Simulation summary

At the DD-PBE0 on HSE06 geometries level, Mg on Al's site next to Mg on Al's site in wurtzite AlN [P63mc] (charge 0, spin 1, about Cs symmetry, nucleus: Al with 4 N at 1.86 to 1.90 Å, 1.87 Å from the atom with the most spin, mean of 2 alike) shows a quadrupole coupling eQVzz/h of ²⁷Al of 4.57 MHz and a net spin on the atom (in its Voronoi cell) of -0.004 electrons.
At the rev-vdW-DF2 level, CO₂* → CO* + O* on Rh(211) with 7.5 × 10¹⁴ O atoms/cm² present beforehand (1.07 nm² cell) (remark: this method missed its lab check on clean surfaces' barriers; the barrier may be too high, as the path starts above the reactants' lowest state; the layer rearranges into a higher form than its reference, and a lower one may exist; it binds differently on the clean surface) shows an energy of the transition state less that on the clean surface, both relative to the gas of 0.93 eV.
At the optB88-vdW on rev-vdW-DF2 geometries level, an ordered monolayer of the phosphonic acid C10H6F17O3P (R-PO(OH)2 → RPO3H* + ½ H2, R = 1H,1H,2H,2H-perfluorodecyl) on bare Ni(111) surface (remark: not checked against measurements; a small difference, which magnifies errors) shows a reaction energy per added molecule (on going from 2.40 to 2.75 per nm², negative if favourable) of -0.4 eV and a reaction energy per added molecule (on going from 2.75 to 3.21 per nm², negative if favourable) of -5.1 eV.
At the PW6B95-D3(BJ)//ωB97X-D3(BJ) level, the gas-phase silylation reaction SiBr₄ + SiH₂Cl₂ → SiHCl₂SiBr₃ + HBr (remark: not checked against measurements) shows a reaction enthalpy at 298 K of 74.0 kJ/mol.